First-principles data

one substitutional zinc atom on the molybdenum sublattice 2.4 Å below the hexagonal MoSi₂(101̄1) surface terminated by silicon by RPBE on rescaled rev-vdW-DF2 geometries (remark: the same calculation in rev-vdW-DF2 missed its lab check on pure metals; metastable, as a structure with a displaced host atom lies lower) => E_sub (Zn replacing Mo, solid Zn and Mo as references) 2.75 eV, energy of segregation from the corresponding site 4.6 Å deep to this site (negative if favorable) -0.58 eV
S in place of one Rh atom 3.7 Å below the Rh(100) surface by BEEF-vdW on rescaled rev-vdW-DF2 geometries (remark: the same calculation in rev-vdW-DF2 missed its lab check on pure metals) => substitution energy ΔE_sub (S reservoir: H₂S gas minus H₂, Rh reservoir: solid Rh) 1.23 eV